{"formula": "SnGeCr₂Te₆", "case": "2D form", "xc": "DFT (PBE)", "remark": "doubtful", "electron affinity [eV]": 4.68}
{"formula": "MnCdSSe", "sg": "R3m", "case": "V_{Se}⁰, 32-atom cell", "xc": "DFT (PBEsol)", "N(E) within ~0.4 eV of EF [states/eV per atom]": 0.238, "total magnetic moment per cell [Bohr magnetons]": 0.067, "largest atomic spin magnetic moment [Bohr magnetons]": 4.149}